Q: What does GGA-PBEsol give for GaAlBAs3 (Imm2) (remark: doubtful: it relaxed to a cell whose proportions differ from the given one's by over 8%)?
A: The mean atomic volume is 19.5 A^3/atom.

Task: estimate the GGA-PBEsol result for Hf6CuAs2 (P-62m).
Answer: mean atomic volume 18.5 A^3/atom

Q: What does SevenNet-0 (machine-learned potential) give for CsNaCd2Sb2 (C2/m)?
A: The mean atomic volume is 35.0 A^3/atom.

Task: estimate the PBEsol+D3(BJ) result for ordered Si0.5Ge0.5O2 (I-4).
Answer: mean atomic volume 14.8 A^3/atom

Task: estimate the r²SCAN result for Ba4AgAs (P2/m).
Answer: mean atomic volume 52.4 A^3/atom

Q: What does GGA-PBEsol give for RbGaP (C2/m)?
A: The mean atomic volume is 24.8 A^3/atom.

Q: What does r²SCAN give for CuAgGeS3 (P1)?
A: The mean atomic volume is 20.2 A^3/atom.

Q: What does r²SCAN give for Ag2GeS2Se (Cmc21)?
A: The mean atomic volume is 23.5 A^3/atom.

Q: What does HSE06+D3 give for Bi6Se2S4Te3 (Cm)?
A: The mean atomic volume is 29.5 A^3/atom.

Task: estimate the GGA-PBEsol result for ordered NbW0.2Mo0.8 (P4/mmm).
Answer: mean atomic volume 16.3 A^3/atom

Task: estimate the GGA-PBEsol result for Hf2Pt2AlSb (I-42d).
Answer: mean atomic volume 20.1 A^3/atom

Q: What does HSE06+D3 give for ScI3 (R-3)?
A: The mean atomic volume is 40.1 A^3/atom.